DFT results

compound  symmetry  case  method  remark  result
ordered W$_{0.75}$Mo$_{0.25}$S$_{0.5}$Se$_{1.5}$  Pm  -1.5% axial strain in the [010] direction  GFN1-xTB (tight binding)  -  strain energy per atom 2.276 meV per atom; uniaxial tensile stress (negative in compression) -2.693 GPa
Ba$_2$PCl  R$\bar{3}$m  +3% axial strain in the [1$\bar{1}$00] direction  DFT-LDA  -  strain energy per atom 4.205 meV per atom; uniaxial tensile stress (negative in compression) 1.440 GPa
C15 CaAl$_2$  Fd$\bar{3}$m  +2% isotropic strain within the (001) plane  PET-OMAD-S (machine-learned potential)  -  strain energy per atom 5.774 meV per atom; half-trace of the in-plane stress tensor (compression negative) 2.138 GPa
molybdenum chromium nitride Mo$_7$CrN$_8$  Pmm2  +2.4% isotropic strain within the (001) plane  MACE-MPA-0 (machine-learned potential)  -  strain energy per atom 25.88 meV per atom; half-trace of the in-plane stress tensor (compression negative) 17.03 GPa
Ga6P5As  P3m1  +4.5% shear strain between [0001] and [1-100]  DFT (PBEsol)  -  strain energy per atom 5.295 meV per atom; shear component of the stress tensor 1.835 GPa
GeSi$_2$O$_6$  C2  +3% axial strain in the [100] direction  DFT-LDA  doubtful: it includes the strain energy of another functional's geometry  strain energy per atom 6.970 meV per atom
HfPtS$_2$Te$_2$  -  2D sheet, uniaxial strain ε$_{xx}$ = +1.5%, x ∥ shortest lattice vector  PET-OMat-S (machine-learned potential)  -  strain energy per atom 1.558 meV per atom; uniaxial stress (tension positive) 0.876 N/m
zinc-blende SiGe  F-43m  -1.6% biaxial strain in the (110) plane  DFT (PBE)  -  strain energy per atom 6.287 meV per atom; half-trace of the in-plane stress tensor (compression negative) -2.910 GPa